First-principles data

[r2SCAN+rVV10] shorted capacitor of polar (Pca21) Hf0.5Zr0.5O2 (001) on Ti-ended TiN(111) and under Al(111), 8 cation planes thick, ordered alloy, rock-salt TiN and fcc Al strained to fit the film, abrupt single-domain model, polarization counted from cubic fluorite, polarized away from the top interface, planes counted from the interface that the polarization points away from (remark: not checked against measurements; the top electrode is strained by up to 6.9%; an electrode reconstructed; the film became distorted at an interface): Fermi-level density of states of cation layer 1 = 0.11 per eV per cation, Fermi-level density of states of cation layer 2 = 0.0066 per eV per cation, Fermi-level density of states of cation layer 3 = 0.00052 per eV per cation, Fermi-level density of states of cation layer 4 = 0.00012 per eV per cation, Fermi-level density of states of cation layer 5 = 0.00065 per eV per cation, Fermi-level density of states of cation layer 6 = 0.0099 per eV per cation
[PBEsol] 2-atom Zn cluster supported on α-cristobalite SiO₂(101) with a single-silanol density of 4.9 nm⁻², unreacted with the surface (remark: the same calculation in r2SCAN+rVV10 missed its lab check; the heaped form may be barely stable, or a saddle): heaped or upright minus flat-lying energy difference = 0.10 eV
[RPBE//rev-vdW-DF2] O₃ on Ru(0001) with 2.9 preadsorbed PF₃ per nm², surface cell area 1.02 nm² (remark: the same calculation in rev-vdW-DF2 missed its lab check on clean surfaces; an adsorbed state may be short-lived; only a state on top of the layer, and a chemisorbed one may have been missed; it may split as it lands): E_ads (negative if bound) = -0.01 eV
[PBEsol ΔSCF on r2SCAN+rVV10 geometries] clean (110) surface of GaAs, N atom (bonded to 2 C and Hf; one of 2 alike) of intact adsorbed HfCp(NMe2)3, surface concentration Γ = 0.74 nm⁻² (remark: its lab check passed, but had no case like this): N 1s core-level binding energy (CLBE, from the surface's pre-adsorption vacuum level, aligned to one measured peak) = 403.32 eV
[ωB97M-V/SMD//B3LYP-D4] aqueous-phase hydrolysis of the W-O linkage by H₃O⁺ in the WO₂(OH)-OWO₂OH cluster representing WO₃, no additional explicit waters, 1 M etchant, hydrolysis path (remark: this method missed its lab check; includes the metal's uptake of water; the metal may hold too few waters; with so few waters the separated reactants lie too high, so the etchant seems too reactive; forms with a further bridge, which can be much lower, were left out): electronic energy of the entrance-channel complex relative to the separated-reactant asymptote = -50.7 kJ/mol, transition-state electronic energy for W–O bond cleavage relative to separated reactants = -16.8 kJ/mol, electronic energy of the post-reaction complex with respect to the separated reactants = -17.4 kJ/mol
[HISS] alpha-Al2O3 (space group R-3c), interstitial Al, net spin 1 μB at charge 0 and 0 μB at charge -1, in a metastable form at charge -1 (remark: such values missed their lab check): vertical optical transition energy for electron ionization at q = -1 = 2.93 eV, vertical transition energy for radiative hole capture, initial charge state -1 = 6.51 eV
[r2SCAN+rVV10 with HSE06 band edges] tetragonal MgZnSe₂ (space group P4̄m2), Feᵢ, chemically ordered alloy (remark: a lower state may be missing): ZPL of the conduction-band-to-defect transition (initial charge state +2) = 1.79 eV, structural relaxation energy after a defect of charge +2 captures an electron = 0.43 eV, PL FWHM (300 K, electron capture, initial charge +2) = 0.36 eV
[ωB97M-V//r2SCAN+rVV10] LiF(100), ligand transfer F* + CF3COOH → CF3COO* + HF, which hands CF3COO to a top Li atom (originally bonded to 5 F), 1.18 nm² surface cell (remark: not checked against measurements): pre-reaction adsorption energy, negative for a bound state = -0.64 eV